MoSnS4 in Cmmm (at 3 GPa) was studied in SevenNet-0 (machine-learned potential), where its V/N equals 21.2 A^3/atom.